Computed values

[DFT (PBEsol)] WCo3 intermetallic (space group Pmmm, #47): ρ = 13.07 g cm⁻³, ⟨dNN⟩ = 2.443 Å, average distance from Co to its 8 nearest neighbors = 2.484 Å